| crystal | symmetry | functional | remark | mixing energy relative to SrNi<sub>2</sub>Zn<sub>3</sub> and BaNi<sub>2</sub>Zn<sub>3</sub> in the Cmcm structure [meV atom⁻¹] |
|---|---|---|---|---|
| BaSrNi4Zn6 | Amm2 | vdW-DF2 | doubtful: it includes the strain energy of another functional's geometry | 3.473 |